DFT results

Si, substitutional indium dopant (InSi), minimum-energy configuration at every charge state | DFT (r2SCAN) | relaxation volume (charge 0): 11.8 Å³ | slope of the formation energy with tensile biaxial strain in the (001) plane (charge 0): -90 meV/% | slope of the formation energy with tensile strain under uniaxial stress along [110] (charge 0, minimum over orientations): -69 meV/% | slope of the formation energy with tensile strain under uniaxial stress along [110] (charge 0, maximum over orientations): -16 meV/%
Rh, substitutional copper dopant (CuRh) | DFT (r2SCAN) (remark: the same calculation in PBEsol missed its lab check) | relaxation volume: -1.5 Å³ | slope of the formation energy with tensile biaxial strain in the (111) plane: 39 meV/% | slope of the formation energy with tensile strain under uniaxial stress along [100]: 10 meV/%